Computed values

Formula & Case & Method & Remark & Gibbs free energy of the product complex relative to the separated reactants at 25 °C [kJ/mol] \\
\hline
Si–C bond cleavage by aqueous NH$_2$O⁻ in the low-k organosilicate cluster model SiF$_3$-CH$_3$ & 3 further explicit waters, etchant at 1 mol/L, associative path & ωB97M-V/SMD//B3LYP-D4 & this method missed its lab check & -146.5 \\
the aqueous cleavage of the Si-O bond of SiF3-OPO(OH)2 (a cluster model of phosphosilicate glass) by HF with H3O⁺ & 3 further explicit waters, etchant at 1 mol/L, its parts already together, associative path & ωB97M-V/SMD//B3LYP-D4 & this method missed its lab check & -17.3 \\
H$_3$PO$_4$-assisted hydrolysis of the Si–Ge bond in the SiGe cluster model Si(GeH$_3$)(OH)$_2$-GeH$_3$ in aqueous solution & 3 further explicit waters, etchant at 1 mol/L, associative path & LC-ωPBE-D3(BJ)/SMD//B3LYP-D4 & this method missed its lab check & -70.6 \\
aqueous cleavage of the Ga-O bond of [Ga(OH)3-OSi(OH)3]⁻ (a cluster model of a silicate of Ga) by H2O2 (keeping its O-O bond) & 3 further explicit waters, etchant at 1 mol/L, a path on which the metal first binds the new group & ωB97M-V/SMD//B3LYP-D4 & this method missed its lab check; includes the metal's uptake of water; the metal may hold too few waters; forms with a further bridge, which can be much lower, were left out & 18.8 \\